Computed values

According to r2SCAN+rVV10//rev-vdW-DF2, CHCHC(ads) on O-precovered Ru(0001) with an O areal density of 11.8 × 10^14 cm⁻² (supercell area of 1.02 nm²) (remark: the same calculation in rev-vdW-DF2 missed its lab check on clean surfaces; the layer rearranges into a higher form than its reference, and a lower one may exist) has a formation energy (reference species: CH₄(g), H₂(g)) of 4.63 eV and an adsorption energy relative to that on the clean surface (positive = destabilized) of 1.81 eV.